Q: What does r²SCAN with half a core hole give for an O atom (neighbours Zn at 1.94 Å (which has 4 O), Zn at 1.95 Å (4 O), Zn at 2.06 Å (4 O), In at 2.07 Å (5 O)) in amorphous In-Zn oxide (In:Zn = 1:2) (defect-free, quenched sample 6, 1 eV broadening, energy scale calibrated to ZnO's measured peak) (remark: such values missed their lab check; a learned potential made the glass)?
A: The E_onset (O K-edge, σ = 0.25 Mb) is 531.90 eV, the O K-edge absorption centroid position in the 528–548 eV window is 538.94 eV, the energy position of peak 1 of 2 in the O K-edge X-ray absorption near-edge structure is 537.6 eV and the O K-edge photoabsorption peak location (no. 2 of 2) is 543.7 eV.

Q: What does ωB97M-V/SMD//B3LYP-D4 give for the aqueous oxidation of the Si-H bond of Si(CH3)3-H (a cluster model of hydrogen-rich SiC or SiCO) by H2O2 (3 further explicit waters, etchant at 1 mol/L, one-step oxidation) (remark: this method missed its lab check; probably too high, as this functional overestimates saddles with a long O-O bond)?
A: The transition-state free energy at 25 °C referenced to infinitely separated reactants (Si–O and H–O bonds formed, Si–H and O–O bonds broken, 4 H transferred) is 165.0 kJ/mol.

Task: estimate the optB88-vdW//rev-vdW-DF2 result for Langmuir–Hinshelwood reaction of Ir(acac)* with O* to Ir(CH3C(O)CHC(CH2)O)* + OH* on the Ir(100) facet (acac: acetylacetonate) (remark: the same calculation in rev-vdW-DF2 missed its lab check).
Answer: activation barrier from reactants adsorbed at infinite separation 0.95 eV

Q: What does ωB97M-V//r²SCAN+rVV10 give for the etch step *Ti + *OH + HF(g) + NH3(g) → *Ti-F + H2O(g) + NH3(g) (HF turning OH into H2O, with NH3 as the proton's relay, with its F going to Ti) on hydroxylated SrO-terminated (001) surface of tetragonal SrTiO3 with 3.3 Sr–Sr bridging OH/nm² and 3.3 lattice OH/nm² (1.21 nm² cell) (remark: not checked against measurements; a higher saddle may lie on the way; the saddle covers only a later part of the step; the surface is metastable, as it has a lower form)?
A: The Ea from the initial state of the path is 1.18 eV and the TS energy relative to separated reactants is -1.11 eV.

Task: estimate the r²SCAN+rVV10//rev-vdW-DF2 result for Rh(C2H4)2(acac) adsorbed on Rh(211) precovered with 5.6 Al per nm² (1.78 nm² cell, acac: acetylacetonate) (remark: the same calculation in rev-vdW-DF2 missed its lab check on clean surfaces; it may split as it lands; the slab's lower magnetic state isn't used; it binds differently on the clean surface).
Answer: shift in adsorption energy vs. the clean surface (positive if weaker) 0.25 eV

Q: What does HSE06 ΔSCF give for a Si atom (bonded to 5 O at 1.69 to 1.79 Å; bonded to the added O; 2.1 Å into the amorphous SiO2 from the interface) at interstitial O (charge -2; 1.6 Å into the amorphous SiO2 from the interface) in a stack of amorphous SiO2 film on amorphous InGaZnO4 (remark: atoms' shifts narrowly missed their lab check; one small model of the interface; includes a wider rearrangement of the stack; atoms move off their sites; the frozen core made Si's shifts 12% too large in test molecules)?
A: The Si 2p BE shift (reference: mean peak position inside the amorphous SiO2, defect absent) is -0.97 eV.

Q: What does HSE06 (partly with r²SCAN force constants) + T-matrix and Boltzmann transport give for Ir on Al's site in wurtzite AlN [P63mc] (charge -1, 3 unpaired electrons, no free-carrier scattering, 1e20 defects/cm³, averaged over directions) (remark: the same calculation in r2SCAN missed its lab check on dopants that give free carriers; leaves out scattering by the defect's spin or reorientation)?
A: The phonon thermal conductivity at 300 K with the defect's mass mismatch but unchanged force constants is 120 W/(m K).

Q: What does rev-vdW-DF2 give for the reaction SiH3N(CH3)2* → N(CH3)2* + SiH3* on Si-terminated CoSi2(111) precovered with 2.7 Me-amd per nm² (1.49 nm² cell, Me-amd: N,N'-dimethylacetamidinate) (remark: this method missed its lab check on clean surfaces' barriers; the layer has a lower arrangement that the search missed; the layer rearranges into a higher form than its reference, and a lower one may exist; only an estimate, as no saddle converged; it binds differently on the clean surface; the clean surface's cell may differ in width; the clean surface's value is doubtful)?
A: The ΔETS relative to the clean surface (gas-phase reference for both) is 1.02 eV.

Q: What does PBEsol on r²SCAN geometries give for an interstitial Ni atom in amorphous hydrogenated silicon carbonitride, a-SiCN:H, containing 21 at.% H (charge +3, Fermi level at mid-gap, mean over cells' lowest sites) (remark: not checked against measurements; the glass is a bond-switching model; the guest binds to a flaw of the glass in some cells; the glass settled further in some cells; charge or spin leaves the guest in some cells)?
A: The E_sol (ref. bulk Ni) is 3.62 eV and the dissolution energy with respect to a free Ni atom is -1.84 eV.

Q: What does RPBE//rev-vdW-DF2 give for the reaction Sc(N(CH3)2)3(g) + SiH2Cl2(g) → ScSi(s) + 3 CH3NCH2(g) + 3/2 H2(g) + 2 HCl(g) (remark: this method missed its lab check, putting depositions too far uphill)?
A: The reaction energy from total electronic energies is 3.84 eV, the free energy of reaction, ΔGr, at 200 °C and a partial pressure of 1 bar for each gas is 0.48 eV, the free energy of reaction, ΔGr, at 300 °C and a partial pressure of 1 bar for each gas is -0.12 eV and the free energy of reaction, ΔGr, at 400 °C and a partial pressure of 1 bar for each gas is -0.72 eV.

Task: estimate the r²SCAN + T-matrix result for a substitutional antimony impurity at the zinc site in cubic zinc telluride (charge +1) (remark: not checked against measurements; the defect's scattering is probably a little low; a charged defect's resonance can depend on the cell's size).
Answer: lowest resonance frequency of phonon scattering from scattering phase shifts, sharp and broad resonances alike 1.0 THz

Q: What does HISS give for substitutional titanium (Ti_Al) with additional hydrogen near the a-Al2O3/a-InGaZnO4 heterointerface (1.3 Å into the amorphous Al2O3 from interface 1) (remark: one site in one model; shallow levels aren't counted; the passivant doesn't stay bonded at the defect; its depth differs with its charge)?
A: The stable charge state at the VBM of amorphous InGaZnO4 is 2 e and the stable defect charge for the Fermi level at the bottom of the conduction band of amorphous InGaZnO4 is 1 e.

Q: What does hybrid DFT (HSE06) give for As_Al near the Al2O3/cation-terminated In0.5Ga0.5As(001) interface (2.1 Å into the amorphous Al2O3 from interface 1, the upper cation-terminated (001) face of In0.5Ga0.5As against Al2O3, at a site bonded to 6 O) (remark: one site in one model)?
A: The total spin magnetisation in charge state +2 is 0.00 μB, the shortest bond distance from the As atom, to a neighbouring O, charge state +2 is 1.729 Å and the Q(As) from IAO analysis, charge state +2 is 2.00 e.

Task: estimate the hybrid DFT (HSE06) result for Pb on Al's site in Al8SbAs7 [F-43m] (an ordered alloy, on the 16e site with 4 As neighbours at a mean 2.48 Å, with the pure elements as reservoirs) (remark: not checked against measurements).
Answer: defect formation energy E^f for a mid-gap Fermi level 1.87 eV, most stable charge state with the Fermi level at midgap 1 e, formation energy E_f of the defect with charge +1 for a Fermi level at the top of the valence band 1.03 eV, formation energy E_f of the defect with charge 0 for a Fermi level at the top of the valence band 2.24 eV and formation energy E_f of the defect with charge -1 for a Fermi level at the top of the valence band 3.87 eV

Q: What does DD-PBE0 give for chlorine substituting for oxygen in amorphous indium gallium zinc oxide (In:Ga:Zn = 3:2:1) (at an O site originally bonded to Ga at 1.88 Å, Ga at 1.89 Å, In at 2.25 Å, In at 2.29 Å, Fermi level at the conduction band minimum, against ½Cl2 and ½O2) (remark: a learned potential made the glass; not checked against measurements; one site in one model; includes a lasting rearrangement of the glass)?
A: The defect formation energy, q = +1 is 2.51 eV.

Q: What does rev-vdW-DF2//r²SCAN+rVV10 give for the etch step *W + *I → WI(g) (the W is an adatom, and takes I from the terrace) on W(110) with 0.9 I per nm² on its terrace (1.13 nm² cell) (remark: not checked against measurements)?
A: The ΔE_rxn before desorption of the products is 0.52 eV.